crystal, symmetry, method, calculated band gap [eV]
In4Ga2As3P3, "P1, #1", DFT (r2SCAN), 0.66